DFT results

La12ScSn3 (P4/mmm)
functional: DFT-r2SCAN
electrons per atom (filled shells, La 5d): 2.3
band centre from the Fermi level (filled shells, La 5d): -1.14 eV
electrons per atom (filled shells, La 4f): 0.1
band centre from the Fermi level (filled shells, La 4f): -0.81 eV
electrons per atom (filled shells, Sc 3d): 1.5
band centre from the Fermi level (filled shells, Sc 3d): -0.67 eV

tetragonal Ga4Mn2Y (I4/mmm, tetragonal)
functional: DFT-r2SCAN
electrons per atom (filled shells, Ga 4p): 2.3
band centre from the Fermi level (filled shells, Ga 4p): -3.61 eV

monoclinic C8H8O14P2Sn4 (P2_1/c, monoclinic)
functional: r2SCAN+rVV10
electrons per atom (filled shells, C 2p): 2.5
band centre from the valence band top (filled shells, C 2p): -5.66 eV
electrons per atom (filled shells, P 3p): 1.3
band centre from the valence band top (filled shells, P 3p): -5.90 eV
electrons per atom (filled shells, O 2p): 4.8
band centre from the valence band top (filled shells, O 2p): -4.01 eV

monoclinic C2HCl5 (P2_1/c, monoclinic)
functional: r2SCAN+rVV10
electrons per atom (filled shells, C 2p): 2.9
electrons per atom (filled shells, H 1s): 0.7
band centre from the valence band top (filled shells, H 1s): -5.60 eV
electrons per atom (filled shells, Cl 3p): 5.1
band centre from the valence band top (filled shells, Cl 3p): -1.90 eV

HfZrZn (Fmmm)
functional: DFT-r2SCAN
electrons per atom (filled shells, Hf 5d): 3.2
band centre from the Fermi level (filled shells, Hf 5d): -1.30 eV
electrons per atom (filled shells, Zr 4d): 3.3
band centre from the Fermi level (filled shells, Zr 4d): -1.30 eV
electrons per atom (filled shells, Zn 3d): 9.9
band centre from the Fermi level (filled shells, Zn 3d): -7.27 eV

cubic GaInCs2Br6 (Fm-3m, cubic)
functional: r2SCAN+rVV10
electrons per atom (filled shells, Cs 5p): 6.0
band centre from the valence band top (filled shells, Cs 5p): -8.09 eV
electrons per atom (filled shells, In 5s): 1.0
band centre from the valence band top (filled shells, In 5s): -6.73 eV
electrons per atom (filled shells, In 5p): 1.5
electrons per atom (filled shells, Ga 4s): 1.8

monoclinic ZnLi2GeS4 (Pc, monoclinic)
functional: DFT-r2SCAN
electrons per atom (filled shells, Zn 3d): 10
band centre from the valence band top (filled shells, Zn 3d): -5.68 eV
electrons per atom (filled shells, Ge 4s): 1.2
band centre from the valence band top (filled shells, Ge 4s): -9.70 eV
electrons per atom (filled shells, Ge 4p): 2.2
electrons per atom (filled shells, S 3p): 5.0

rhombohedral Al2Fe7Y3 (R-3m, rhombohedral)
functional: DFT-r2SCAN
electrons per atom (filled shells, Y 4d): 2.3
band centre from the Fermi level (filled shells, Y 4d): -1.82 eV
electrons per atom (filled shells, Fe 3d): 6.7
band centre from the Fermi level (filled shells, Fe 3d): -2.24 eV
electrons per atom (filled shells, Al 3p): 2.5
band centre from the Fermi level (filled shells, Al 3p): -2.93 eV

monoclinic MgCuF5 (C2/c, monoclinic)
functional: DFT-r2SCAN
electrons per atom (filled shells, Cu 3d): 8.6
band centre from the valence band top (filled shells, Cu 3d): -3.35 eV
electrons per atom (filled shells, F 2p): 5.7
band centre from the valence band top (filled shells, F 2p): -1.99 eV

monoclinic Bi2Mg2Ba2Sb (C2/m, monoclinic)
functional: r2SCAN+rVV10
electrons per atom (filled shells, Ba 5p): 6.0
band centre from the valence band top (filled shells, Ba 5p): -13.86 eV
electrons per atom (filled shells, Bi 6s): 1.9
band centre from the valence band top (filled shells, Bi 6s): -10.55 eV
electrons per atom (filled shells, Bi 6p): 4.6
band centre from the valence band top (filled shells, Bi 6p): -1.97 eV

orthorhombic CrBaRbO4 (Pnma, orthorhombic)
functional: r2SCAN+U
electrons per atom (filled shells, Rb 4p): 6.0
band centre from the valence band top (filled shells, Rb 4p): -11.25 eV
electrons per atom (filled shells, Ba 5p): 5.9
band centre from the valence band top (filled shells, Ba 5p): -12.57 eV
electrons per atom (filled shells, Cr 3d): 4.0
band centre from the valence band top (filled shells, Cr 3d): -5.14 eV

Nb6MoCr (I4/mmm)
functional: DFT-r2SCAN
electrons per atom (filled shells, Nb 4d): 4.2
band centre from the Fermi level (filled shells, Nb 4d): -1.85 eV
electrons per atom (filled shells, Mo 4d): 5.3
band centre from the Fermi level (filled shells, Mo 4d): -2.01 eV
electrons per atom (filled shells, Cr 3d): 5.0
band centre from the Fermi level (filled shells, Cr 3d): -1.72 eV

trigonal LaLi3Sb2 (P-3m1, trigonal)
functional: DFT-r2SCAN
electrons per atom (filled shells, La 5d): 2.0
electrons per atom (filled shells, La 4f): 0.2
band centre from the valence band top (filled shells, La 4f): -1.21 eV
electrons per atom (filled shells, Sb 5s): 1.6
band centre from the valence band top (filled shells, Sb 5s): -8.76 eV
electrons per atom (filled shells, Sb 5p): 4.3

rhombohedral AuRh3Ca2 (R-3m, rhombohedral)
functional: DFT-r2SCAN
electrons per atom (filled shells, Rh 4d): 8.5
band centre from the Fermi level (filled shells, Rh 4d): -2.12 eV
electrons per atom (filled shells, Au 5d): 9.6
band centre from the Fermi level (filled shells, Au 5d): -5.23 eV

tetragonal NiFe2MgC (P4/mmm, tetragonal)
functional: DFT-r2SCAN
electrons per atom (filled shells, Fe 3d): 6.7
band centre from the Fermi level (filled shells, Fe 3d): -2.61 eV
electrons per atom (filled shells, Ni 3d): 8.8
band centre from the Fermi level (filled shells, Ni 3d): -2.03 eV
electrons per atom (filled shells, C 2p): 3.7
band centre from the Fermi level (filled shells, C 2p): -5.18 eV

rhombohedral ThY3Li4S8 (R-3m, rhombohedral)
functional: DFT-r2SCAN
electrons per atom (filled shells, Y 4d): 1.8
electrons per atom (filled shells, Th 6d): 2.5
electrons per atom (filled shells, Th 5f): 0.6
band centre from the Fermi level (filled shells, Th 5f): -3.92 eV
electrons per atom (filled shells, S 3p): 4.8
band centre from the Fermi level (filled shells, S 3p): -4.51 eV

orthorhombic RhZr3C (Cmcm, orthorhombic)
functional: DFT-r2SCAN
electrons per atom (filled shells, Zr 4d): 2.9
band centre from the Fermi level (filled shells, Zr 4d): -2.16 eV
electrons per atom (filled shells, Rh 4d): 8.3
band centre from the Fermi level (filled shells, Rh 4d): -2.86 eV
electrons per atom (filled shells, C 2p): 3.3
band centre from the Fermi level (filled shells, C 2p): -2.98 eV

rhombohedral In2CaP2 (R-3m, rhombohedral)
functional: r2SCAN+rVV10
electrons per atom (filled shells, In 5s): 1.1
band centre from the valence band top (filled shells, In 5s): -6.40 eV
electrons per atom (filled shells, In 5p): 1.8
electrons per atom (filled shells, P 3p): 4.2
band centre from the valence band top (filled shells, P 3p): -3.14 eV

hexagonal PdCeAs (P6_3/mmc, hexagonal)
functional: DFT-r2SCAN
electrons per atom (filled shells, As 4s): 1.5
band centre from the Fermi level (filled shells, As 4s): -11.63 eV
electrons per atom (filled shells, As 4p): 3.8
band centre from the Fermi level (filled shells, As 4p): -3.49 eV

tetragonal In2Au2Sr (P4/nmm, tetragonal)
functional: DFT-r2SCAN
electrons per atom (filled shells, Au 5d): 9.7
band centre from the Fermi level (filled shells, Au 5d): -4.82 eV
electrons per atom (filled shells, In 5s): 1.4
band centre from the Fermi level (filled shells, In 5s): -5.59 eV
electrons per atom (filled shells, In 5p): 2.5
band centre from the Fermi level (filled shells, In 5p): -2.78 eV

monoclinic GaCoY3 (C2/m, monoclinic)
functional: DFT-r2SCAN
electrons per atom (filled shells, Ga 4p): 2.5
band centre from the Fermi level (filled shells, Ga 4p): -1.70 eV

rhombohedral NpBi3Tl3S8 (R-3m, rhombohedral)
functional: r2SCAN+rVV10
electrons per atom (filled shells, Np 6d): 2.3
electrons per atom (filled shells, Np 5f): 3.9
band centre from the valence band top (filled shells, Np 5f): -0.82 eV
electrons per atom (filled shells, S 3p): 4.6
band centre from the valence band top (filled shells, S 3p): -2.36 eV

Ag8SiTe6 (Pmn21)
functional: r2SCAN+rVV10
electrons per atom (filled shells, Ag 4d): 9.9
band centre from the valence band top (filled shells, Ag 4d): -4.10 eV
electrons per atom (filled shells, Si 3p): 2.5
electrons per atom (filled shells, Te 5s): 1.8
band centre from the valence band top (filled shells, Te 5s): -11.38 eV
electrons per atom (filled shells, Te 5p): 4.6

monoclinic GeP7 (P2_1/c, monoclinic)
functional: DFT-r2SCAN
electrons per atom (filled shells, Ge 4s): 1.8
band centre from the valence band top (filled shells, Ge 4s): -7.27 eV
electrons per atom (filled shells, Ge 4p): 2.2
band centre from the valence band top (filled shells, Ge 4p): -3.41 eV
electrons per atom (filled shells, P 3p): 3.3
band centre from the valence band top (filled shells, P 3p): -4.55 eV

rhombohedral UY3Li4Se8 (R-3m, rhombohedral)
functional: DFT-r2SCAN
electrons per atom (filled shells, Y 4d): 1.8
electrons per atom (filled shells, U 6d): 2.0
electrons per atom (filled shells, U 5f): 3.2
band centre from the valence band top (filled shells, U 5f): -0.21 eV
electrons per atom (filled shells, Se 4p): 4.8
band centre from the valence band top (filled shells, Se 4p): -3.59 eV

orthorhombic CrAsO4 (Cmmm, orthorhombic)
functional: r2SCAN+U
electrons per atom (filled shells, Cr 3d): 4.1
band centre from the valence band top (filled shells, Cr 3d): -2.47 eV
electrons per atom (filled shells, As 4s): 0.7
band centre from the valence band top (filled shells, As 4s): -10.93 eV
electrons per atom (filled shells, As 4p): 1.2
band centre from the valence band top (filled shells, As 4p): -6.92 eV

tetragonal AuRh4Y5 (P4/mmm, tetragonal)
functional: DFT-r2SCAN
electrons per atom (filled shells, Y 4d): 2.0
band centre from the Fermi level (filled shells, Y 4d): -2.52 eV
electrons per atom (filled shells, Rh 4d): 8.4
band centre from the Fermi level (filled shells, Rh 4d): -2.49 eV
electrons per atom (filled shells, Au 5d): 9.6
band centre from the Fermi level (filled shells, Au 5d): -5.02 eV

Sr2PdCu4Ge3 (P-4m2)
functional: DFT-r2SCAN
electrons per atom (filled shells, Pd 4d): 9.5
band centre from the Fermi level (filled shells, Pd 4d): -2.76 eV
electrons per atom (filled shells, Cu 3d): 9.7
band centre from the Fermi level (filled shells, Cu 3d): -3.12 eV
electrons per atom (filled shells, Ge 4s): 1.6
band centre from the Fermi level (filled shells, Ge 4s): -8.52 eV

cubic GaZnScLa (F-43m, cubic)
functional: DFT-r2SCAN
electrons per atom (filled shells, La 5d): 2.8
band centre from the Fermi level (filled shells, La 5d): -2.06 eV
electrons per atom (filled shells, La 4f): 0.2
band centre from the Fermi level (filled shells, La 4f): -0.98 eV
electrons per atom (filled shells, Sc 3d): 1.7
band centre from the Fermi level (filled shells, Sc 3d): -1.33 eV

hexagonal Mg6ScLa2 (P6/mmm, hexagonal)
functional: DFT-r2SCAN
electrons per atom (filled shells, La 5d): 3.1
band centre from the Fermi level (filled shells, La 5d): -1.31 eV
electrons per atom (filled shells, La 4f): 0.1
band centre from the Fermi level (filled shells, La 4f): -0.71 eV
electrons per atom (filled shells, Sc 3d): 2.0
band centre from the Fermi level (filled shells, Sc 3d): -0.94 eV

monoclinic C12H8N4S (C2/c, monoclinic)
functional: r2SCAN+rVV10
electrons per atom (filled shells, S 3p): 3.8
band centre from the valence band top (filled shells, S 3p): -3.42 eV

cubic W4LaO12 (Im-3m, cubic)
functional: r2SCAN+U
electrons per atom (filled shells, La 5d): 1.0
band centre from the Fermi level (filled shells, La 5d): -6.03 eV
electrons per atom (filled shells, La 4f): 0.3
band centre from the Fermi level (filled shells, La 4f): -4.32 eV
electrons per atom (filled shells, W 5d): 3.2
band centre from the Fermi level (filled shells, W 5d): -6.11 eV